DFT results

Formula & System & Theory & Remark & d(Ga-O) of the new bond, product [Å] \\
\hline
hydroxylated (010) surface of β-Ga2O3 with terminal and bridging OH densities of 5.8 and 5.8 nm⁻², respectively & reaction O-H* + GaBr3 → O-GaBr2* + HBr (first ligand exchange), 1.37 nm² surface cell & r2SCAN+rVV10 & - & 1.79 \\
hydroxylated rutile SnO2(110) (4.7 terminal OH nm⁻², 4.7 bridging OH nm⁻²) & reaction O-H* + GaCl3 → O-GaCl2* + HCl (first ligand exchange), 1.29 nm² surface cell & r2SCAN+rVV10 & sensitive to the slab's thickness & 1.80 \\